1. amorphous InGaZnO4 of low density (4.75 g/cm³), In atom (with a share of the trapped electrons; neighbours O at 2.14, 2.16, 2.45 and 2.48 Å; nearest metal In at 2.97 Å; 2.95 Å from the defect) at interstitial H (charge -1; as a hydroxyl; nearest metals Zn at 2.5 Å, In at 2.8 Å, Ga at 2.9 Å, In at 2.9 Å and Ga at 3.5 Å): HSE06 ΔSCF on r²SCAN geometries (remark: not checked against measurements; a learned potential made the glass; it may ionize in a larger cell; metals trap two of the electrons, and in HSE06 such forms are almost never as stable as charge +1; includes a lasting rearrangement of the glass; without the cell's charged background, about 0.2 eV higher per unit of positive charge) XPS chemical shift ΔE_b of the In 3d level relative to its mean in the defect-free film -0.81 eV